With transition-state theory on optB88-vdW//r2SCAN+rVV10 (no better than guessing on published processes), we obtain for the initial uptake of isopropoxodimethylaluminium after the inhibitor bis(dimethylamino)dimethylsilane (100 Pa; a layer with a one-molecule gap in each cell wherever it stays) on clean W(110) vs. amorphous SiO<sub>2</sub> with 4.1 OH/nm² (precursor partial pressure 10 Pa) (remark: r2SCAN+rVV10 missed its lab check on sticking probabilities; first steps on ideal surfaces, not a film's selectivity; one patch of a glass that a learned potential made; the reference surface relaxed to a lower form; the slab has a lower form; this approach missed its lab check on selectivity; uptake on SiO2 may be too high; uptake on W(110) may be too high) a decadic logarithm of the uptake rate ratio r(W(110))/r(SiO<sub>2</sub>) at 150 °C of 0.0, a decadic logarithm of the uptake rate ratio r(W(110))/r(SiO<sub>2</sub>) at 250 °C of 0.1 and a decadic logarithm of the uptake rate ratio r(W(110))/r(SiO<sub>2</sub>) at 350 °C of 0.2.